DFT results

silicon (100)-(2×1) surface with one OH group and one hydrogen atom per dimer and the groups lined up on one side of the row, band of the Si-O stretch of O bonded to Hf and Si (mixed with the antisymmetric Hf-O stretch of O bonded to Hf and Si; the lower in wavenumber of 2 such; one mode per cell) at the reacting site after the step O-H* + O-HfCl3* → (O)2HfCl2* + HCl (earlier: HfCl4 binds at O-H and loses Cl as HCl), 1.2 nm² cell by rev-vdW-DF2 (remark: not checked against measurements; the product may have lower forms) → integrated IR absorption intensity per cell, polarised along the surface normal 0.6 km/mol
(101) surface of α-cristobalite SiO2 with 4.9 Q³ silanols/nm², band of the Si-O stretch of OH bonded to Si (mixed with the motion of the slab's own bonds; 4 modes per cell) at the reacting site after the step O-HfCl3* + glycol → O-HfCl2(OCH2CH2OH)* + HCl (earlier: HfCl4 binds at O-H and loses Cl as HCl), 1.6 nm² cell by rev-vdW-DF2 (remark: not checked against measurements; the product may have lower forms) → integrated IR absorption intensity per cell, polarised along the surface normal 61 km/mol
a-Si3N4 surface model with NH2 and NH terminations (areal densities of 4.3 and 4.3 nm⁻², respectively), band of the symmetric N-C stretch of CH3 bonded to N (the lower in wavenumber of 2 such; one mode per cell) at the reacting site after the step N-H* + Hf(NMe2)4 → N-Hf(NMe2)3* + HNMe2, 1.2 nm² cell by PBEsol (remark: not checked against measurements; one small patch, and a learned potential made the glass; the product may have lower forms; rough, from few k-points) → IR intensity per cell summed over both in-plane directions 29 km/mol
amorphous InGaZnO4 surface with 6.9 OH groups per nm², band of the Ga-O stretch of OH bonded to Ga (one mode per cell) at the reacting site before the step O-SiH2(NEt2)* + H2O → O-SiH2(OH)* + HNEt2 (earlier: SiH2(NEt2)2 binds at O-H and loses NEt2 as HNEt2), 1.2 nm² cell by PBEsol (remark: not checked against measurements; one small patch, and a learned potential made the glass) → integrated IR absorption intensity per cell, polarised along the surface normal 14 km/mol